First-principles data

When substitutional Ti on the Cu sublattice at the (211) twin boundary in θ-CuAl2 (one segregated atom for every 0.74 nm² of boundary) is calculated with RPBE (remark: not checked against measurements; a lower, rearranged form isn't counted), the min E_seg vs. substitutional solute in bulk CuAl2 (E_seg < 0: segregation favored) is -0.62 eV.